According to harmonic transition-state theory on RPBE//rev-vdW-DF2, the dissociation of adsorbed HCOOH to adsorbed COOH and H on Ir(211) with 1.6 preadsorbed acetylacetonate ligands per nm² (1.82 nm² cell, acac: acetylacetonate) (remark: the layer rearranges into a lower form than its reference; the layer has a lower arrangement that the search missed; counts from the reactant's rearranged layer; the top may be too high, as its layer is in a higher form than the reactant's; the search may have missed a lower arrangement of the layer) has a log10 of the forward rate coefficient in s⁻¹ at 200 °C of 10.0, a log10 of the forward rate coefficient in s⁻¹ at 300 °C of 10.4 and a log10 of the forward rate coefficient in s⁻¹ at 400 °C of 10.7.
At the harmonic transition-state theory on r2SCAN+rVV10//rev-vdW-DF2 level, the reaction Ru(dmbd)(CO)3* + O* → Ru(dmbd)(CO)2* + CO2* on Ru(10-15) precovered with 5.9 O per nm² (1.69 nm² cell, dmbd: 2,3-dimethylbutadiene) (remark: the same calculation in rev-vdW-DF2 missed its lab check on clean surfaces' barriers; the layer rearranges into a higher form than its reference, and a lower one may exist; the search may have missed a lower arrangement of the layer; may be too fast, as any rise to the separated fragments isn't counted) shows a log10 k_fwd (s⁻¹ per site, unit coverages) at 200 °C of 0.8, a log10 k_fwd (s⁻¹ per site, unit coverages) at 300 °C of 2.9 and a log10 k_fwd (s⁻¹ per site, unit coverages) at 400 °C of 4.4.